Q: What does HSEsol give for CuZnBS3 (Cc)?
A: The enthalpy of formation is -0.6 eV per atom.